ordered Ta₀.₅Nb₀.₅P in #187 | DFT-PBE | formation energy: -0.99 eV per atom
Zn₃HgCdTe₅ in #8, ordered Cm structure with 67% unlike-atom pairs | DFT-PBEsol | formation energy: -0.34 eV per atom
Al₃CuNiRu₃ in #38 | DFT-PBE | formation energy: -0.41 eV per atom
AlScLu₂O₆ in #187 | DFT (r2SCAN) (remark: doubtful: it includes the strain energy of another functional's geometry) | formation energy: -3.80 eV per atom